At the r2SCAN ΔSCF on r2SCAN+rVV10 geometries level, a surface Al atom (bonded to 6 Ru and 4 Al, and to F and C of the adsorbate; level with the adsorbate-free surface's top heavy atom) beside reacted hexafluorobutadiene (split into 3 × F (on Al and Ru) and C4F3 (on Al and Ru)) on pristine RuAl(110) (areal coverage of 1.00 per square nanometer) (remark: its lab check passed, but had no case like this; its calibration, in a metal, may not carry over; other products may be lower) shows an EB(Al 2p3/2) (EF = 0, calibrated to one experimental line) of 72.82 eV.
At the HSE06 ΔSCF on r2SCAN+rVV10 geometries level, a surface Al atom (bonded to 5 O, and to N of the adsorbate; 1.8 Å below the adsorbate-free surface's top heavy atom) beside intact adsorbed SiH2(NMe2)2 on amorphous Al2O3 bearing 7.2 OH groups per square nanometer (areal coverage of 0.90 per square nanometer) (remark: its lab check passed, but had no case like this; one small patch, and a learned potential made the glass; the surface is metastable, as it has a lower form; its calibration, in a metal, may not carry over) shows a binding energy Eb of the aluminum 2p3/2 level with respect to the vacuum level of the surface without adsorbates (calibrated to one measured line) of 79.76 eV.
At the PBEsol ΔSCF on r2SCAN+rVV10 geometries level, a surface Al atom (bonded to O and 3 N; 1.8 Å below the surface's top heavy atom; one of 12 alike) of AlN(0001) with 75% OH and 25% H2O on the top-layer Al sites (remark: its lab check passed, but had no case like this; the slab has an unscreened polarization field; the surface is metastable, as it has a lower form; its calibration, in a metal, may not carry over) shows an Al 2p3/2 core ionization energy (vacuum-level reference, calibrated using one measured peak) of 78.12 eV.
At the PBEsol ΔSCF on r2SCAN+rVV10 geometries level, a surface Al atom (bonded to 6 Ni and 4 Al, and to C of the adsorbate; 0.1 Å below the adsorbate-free surface's top heavy atom; one of 2 alike) beside intact adsorbed C2H2 on pristine NiAl(110) (areal coverage of 1.08 per square nanometer) (remark: its lab check passed, but had no case like this; its calibration, in a metal, may not carry over) shows an EB(Al 2p3/2) (EF = 0, calibrated to one experimental line) of 72.39 eV.
According to HSE06 ΔSCF on r2SCAN+rVV10 geometries, an Al atom (bonded to 3 C, and to O of the surface) of intact adsorbed AlMe3 on amorphous SiO2 bearing 4.1 OH groups per square nanometer (areal coverage of 0.69 per square nanometer) (remark: its lab check passed, but had no case like this; one small patch, and a learned potential made the glass; the surface is metastable, as it has a lower form; its calibration, in a metal, may not carry over; at best metastable, as a reacted form is lower) has a binding energy Eb of the aluminum 2p3/2 level with respect to the vacuum level of the surface without adsorbates (calibrated to one measured line) of 77.64 eV.